Computed values

compound  symmetry  system  method  remark  mean outward shift of the defect site's first shell of neighbours [Å]  largest shift of a host atom [Å]
Cd2SSe  P4/mmm  V_S⁰, 32 atoms/cell  DFT-PBEsol  -  0.149  0.155
Al2CS  R3m  V_S⁰, biaxially strained by -2% in the (0001) plane (ordered-cell indices), supercell of 28 atoms  DFT-PBE  -  -0.207  0.259
ZrTiSi2  Pmn21  neutral Ti-on-Zr antisite, 32-atom cell  DFT-PBE  -  -0.044  0.066
In2Ga4AsSb5  Pm  V_Sb⁰ (site 2 of 5), 24 atoms/cell  DFT-r2SCAN  -  -0.124  0.545
Ga3AlAs3Sb  Pm  Sb_Ga⁰ (next to 4 As), 32 atoms/cell  DFT-PBEsol  -  0.240  0.364
YScN2  P4/mmm  V_Y⁰, 32 atoms/cell  DFT-r2SCAN  -  0.100  0.113
Al4SeS3  P3m1  V_S⁰ (site 1 of 3), 32 atoms/cell  PBE+D3(BJ)  -  -0.203  0.206
HfMo2  Fd-3m  neutral Hf vacancy, 24-atom cell  DFT-r2SCAN  -  -0.005  0.007
Ga5AlN6  Cm  neutral Ga vacancy (site 2 of 5), 36-atom cell  DFT-PBEsol  -  0.174  0.204
YSc3AlN5  R3m  neutral N vacancy (site 3 of 5), 30-atom cell  DFT-PBE  -  0.113  0.136
ZnSnAs2  P3m1  V_Sn⁰, 36 atoms/cell  DFT-PBE  -  -0.255  0.341
Cs2NbF6  P-3m1  neutral Cs vacancy, 27-atom cell  DFT-PBE  -  0.075  0.291
K2PtH6  Fm-3m  V_H⁰, 36 atoms/cell  DFT-PBE  -  0.021  0.032
GaAl7N8  Cm  V_N⁰ (site 8 of 8), 32 atoms/cell  DFT (LDA)  -  -0.040  0.082
K2TaNbO6  P4/mmm  neutral O vacancy (next to 2 Nb), 30-atom cell  DFT (LDA)  -  0.166  0.199
Ga2NP  P3m1  V_P⁰ (site 2 of 3), 36 atoms/cell  DFT-PBE  -  -0.091  0.438
HfZrO4  P-4m2  V_Zr⁰, 24 atoms/cell  DFT-r2SCAN  -  0.021  0.300
WMo3S4Se4  P3m1  Se_Mo⁰ (next to 6 S), 36 atoms/cell  PBE+D3(BJ)  -  0.122  0.170
FeNiSb2S2  Pm  V_Fe⁰, 24 atoms/cell  DFT-PBE  doubtful  0.039  0.175
NaBaCeAsO6  F-43m  V_Na⁰, 40 atoms/cell  DFT-PBEsol  -  0.075  0.079
PtPdSe2S2  P21/c  Pt_Pd⁰, 24 atoms/cell  DFT (LDA)  -  0.000  0.020
In4TeSeS2  P3m1  V_Te⁰, 32 atoms/cell  PBE+D3(BJ)  -  -0.345  0.362
SnBi2Sb2Te7  P-3m1  V_Bi⁰, 36 atoms/cell  PBE+D3(BJ)  -  -0.076  0.182
tetrataenite (NiFe)  -  V_Fe⁰, 32 atoms/cell  DFT-r2SCAN  -  -0.046  0.115
Cu2AlGaS4  I-4  neutral Cu-on-Al antisite, 32-atom cell  DFT-r2SCAN  -  0.002  0.090
B2 TiZn  Pm-3m  neutral Ti vacancy, 32-atom cell  DFT-PBE  -  -0.175  0.175
ScTaMo4  F-43m  neutral Mo vacancy, 24-atom cell  DFT-PBE  -  -0.150  0.163
Ta2NbWAl12  Pmmm  W_Ta⁰, 32 atoms/cell  DFT-PBEsol  -  -0.011  0.028
LaYAl2O6  R32  V_Al⁰, 40 atoms/cell  DFT-PBEsol  -  0.121  0.572
CuAl7  P2/m  V_Al⁰ (site 1 of 5), 32 atoms/cell  DFT-PBEsol  -  -0.048  0.434
TiNbCo4  F-43m  Ti_Nb⁰, 24 atoms/cell  DFT-PBEsol  -  -0.009  0.026
CuO  P42/mmc  V_Cu⁰, 32 atoms/cell  DFT-PBE  -  0.206  0.212